Calculated properties

[DFT (r2SCAN)] NbVCo2 (P4/mmm): D(E_F) = 0.46 per eV per atom
[r²SCAN+U+rVV10] NH4NiPO4·6H2O (Pmn21): electron occupation of the 3p subshell per phosphorus atom = 1.1, VBM-referenced center of mass of the occupied P 3p partial DOS = -4.55 eV, electron occupation of the 2p subshell per oxygen atom = 5.1, VBM-referenced center of mass of the occupied O 2p partial DOS = -3.36 eV